First-principles data

crystal & symmetry & system & method & remark & result \\
\hline
Sc2CuGa3 & No. 156 & (11-20) slab, 4.2 Å film & r2SCAN & - & DOS near E_F (about ±0.2 eV) 0.801 states/eV per atom \\
CuPS & No. 62 & Te_P, 1 in 8 & PBEsol & - & DOS near E_F (about ±0.4 eV) 0.175 states/eV per atom \\
Ni3Pt3Al2 & No. 69 & - & PET-OMat-S (machine-learned potential) & - & compression modulus 197 GPa \\
AuAsO4 & I-4 & - & PBEsol+D3(BJ) & doubtful: it includes the strain energy of another functional's geometry & formation energy per atom -0.45 eV/atom \\
CdC4N2H4Cl2 & No. 12 & (100) slab, 5.8 Å film & r2SCAN & - & surface energy γ 0.08 J/m^2 \\
MgBe2N2 & No. 164 & (10-11) slab, 6.8 Å film & r2SCAN & - & calculated electronic band gap 3.18 eV \\
Sc4IrNi2Zn & R-3m & - & PBEsol & - & DOS near E_F (about ±0.4 eV) 0.656 states/eV per atom \\
Cs2BaCd2O4 & C2/m & - & SCAN+rVV10 & doubtful & hole conductivity effective mass (directional harmonic mean) 1.975 m_e \\
TiMnS4 & No. 10 & - & HSE06 & - & maximum local spin moment 3.353 μ_B \\
Zr2PdNi3In2 & No. 115 & Va_Ni⁰ (site 3 of 3), 32-atom cell, from the pure elements & PBEsol & - & formation energy E_f 0.73 eV \\
CeNiAs & No. 187 & - & PBEsol & - & DOS near E_F (about ±0.4 eV) 2.684 states/eV per atom; near-E_F spin polarization 41.60 %; maximum local spin moment 0.484 μ_B \\
NbO & No. 221 & Cu_Nb, 1 in 12 & AM05+U & - & DOS near E_F (about ±0.4 eV) 0.418 states/eV per atom \\
Na2MgAlF7 weberite & - & Va_Na⁰ (4-fold site), 44-atom cell & r2SCAN & - & total spin moment m_s of the cell 1 μ_B; maximum local spin moment 0.099 μ_B \\
Y5RhAu4 & No. 123 & (101) slab, 10.3 Å film & r2SCAN & - & average nearest-neighbor distance ⟨d_NN⟩ 2.913 Å; distance between the top and bottom atomic planes of the slab 9.748 Å; shortest nearest-neighbor distance 2.677 Å \\
VRh & No. 65 & (100) slab, 17.3 Å film & vdW-DF & doubtful: it includes the strain energy of another functional's geometry & surface energy γ 2.69 J/m^2 \\
Ba2CaB2S6 & No. 12 & - & PBEsol & - & atomic volume 23.2 Å3/atom \\
NbSnS3Se & No. 6 & - & PBEsol+DMFT & - & calculated electronic band gap 0.00 eV \\
Y5N & No. 166 & (11-20) slab, 6.9 Å film & WC & - & surface energy γ 1.39 J/m^2 \\
Al2MnWO8 & Cmmm & - & HSE06 & - & calculated largest gap near E_F 1.922 eV; calculated occupied-unoccupied gap 1.922 eV; maximum local spin moment 2.910 μ_B \\
Pb2TiRuO6 & No. 6 & - & r²SCAN+D3(BJ) & doubtful: the gap is so narrow that the bands may be inverted & hole conductivity effective mass (directional harmonic mean) 1.985 m_e \\
HoAu2 & No. 139 & (001) slab, 9.0 Å film & HSE06 & doubtful & DOS near E_F (about ±0.2 eV) 0.600 states/eV per atom \\
BaAs3 & P21/c & (010) surface, 3.9 Å film & PBEsol & - & calculated electronic band gap 0.00 eV \\
Nb2NiGe2 & No. 12 & (100) slab, 4.3 Å film & HSE06 & doubtful: it includes the strain energy of another functional's geometry & surface energy γ 1.95 J/m^2 \\
Pb4STe3 & C2/m & (100) surface, 7.3 Å film & PBEsol & doubtful: the gap is so narrow that the bands may be crossed or inverted & calculated electronic band gap 0.02 eV \\
BaPdSi & No. 198 & Ge_Si, 1 in 8 & r2SCAN & - & DOS near E_F (about ±0.4 eV) 0.314 states/eV per atom \\
Hg2Zn5Se2Te5 & No. 1 & - & r2SCAN & - & lattice parameter a 4.315 Å; b 7.494 Å; unit-cell parameter c 12.95 Å \\
Mg3La3Cu3As5P & P31m & - & HSE06 & - & hole conductivity effective mass (directional harmonic mean) 0.312 m_e; energy relative to the composition-weighted average of MgLaCuP2 and MgLaCuAs2 in their P3m1 forms 4.431 meV per atom \\
CaBi & No. 123 & (110) slab, 5.2 Å film & LDA & doubtful: it includes the strain energy of another functional's geometry & surface energy γ 0.71 J/m^2 \\
LiIrF6 & No. 148 & Ca_Li, 1 in 4 & r²SCAN+D3(BJ) & - & total spin moment m_s of the cell 7 μ_B; maximum local spin moment 1.008 μ_B \\
Pb3Sn3SSe5 & No. 156 & - & r2SCAN & - & lattice parameter a 4.280 Å; unit-cell parameter c 21.23 Å \\
Rh3Pt & No. 139 & (100) slab, 9.5 Å film & PBEsol & - & E_vac − E_F 5.33 eV \\
Ca3Pd2Ag & No. 123 & (110) slab, 5.0 Å film & HISS & - & calculated electronic band gap 0.00 eV \\